First-principles data

GAM run on Ru4NbGe3 (I4/mmm) finished: near-Fermi-level density of states (DOS, window half-width ≈ 0.2 eV) = 0.838 states/eV per atom
v2-sregTM run on Co2S3 (R-3c) finished: near-Fermi-level density of states (DOS, window half-width ≈ 0.2 eV) = 0.196 states/eV per atom
r²SCAN+rVV10 run on CoPdO2 delafossite, [1-100], [0001] shear strain component = +3% finished: near-Fermi-level density of states (DOS, window half-width ≈ 0.2 eV) = 0.119 states/eV per atom, energy relative to the unstrained structure = 1.714 meV/atom, shear stress τ = 1.813 GPa
r2SCAN meta-GGA run on Ti4GeC2P (P-6m2), uniaxial strain ε = -0.5% along [11-20] finished: near-Fermi-level density of states (DOS, window half-width ≈ 0.2 eV) = 0.378 states/eV per atom, energy relative to the unstrained structure = 0.287 meV/atom, uniaxial stress (+ tensile, − compressive) = -1.396 GPa
DFT-LDA run on Mo7Ta (P4/mmm) finished: near-Fermi-level density of states (DOS, window half-width ≈ 0.2 eV) = 0.542 states/eV per atom
MS1 run on In3Ni2Co (P-3m1) finished: near-Fermi-level density of states (DOS, window half-width ≈ 0.2 eV) = 0.354 states/eV per atom, spin polarisation of the electronic states near the Fermi level = -17.06 %, largest on-site spin moment = 1.573 μB
r²SCAN+rVV10 run on Mo3SSe3Te2 (Cm) finished: near-Fermi-level density of states (DOS, window half-width ≈ 0.2 eV) = 0.531 states/eV per atom
DFT (PBEsol) run on OsZr2Si2 (C2/m) finished: near-Fermi-level density of states (DOS, window half-width ≈ 0.2 eV) = 0.445 states/eV per atom, G_VRH = 100.4 GPa, Young's modulus (Voigt–Reuss–Hill average) = 253.8 GPa, ν_VRH = 0.264, longitudinal wave velocity of the polycrystalline aggregate = 6.069 km s⁻¹, transverse elastic wave velocity in the polycrystal = 3.435 km s⁻¹